| Compound | System | Functional | Remark | Result |
|---|---|---|---|---|
| metal-to-metal interface of fcc Ir(111) with an interfacial H dose of 3.5 × 10¹⁴ at/cm² | bottom-to-top order, close-packed directions parallel, both leads aligned | DFT-PBEsol | the same calculation in r2SCAN missed its lab check; an idealized interface | smallest work of separation among the possible fracture planes 4.84 J m⁻² |
| the Σ5 (110)/(7-10)[001] asymmetric tilt grain boundary in bcc Fe | - | DFT (r2SCAN) | not checked against measurements; r2SCAN probably overstates its magnetism | separation energy 3.48 J m⁻² |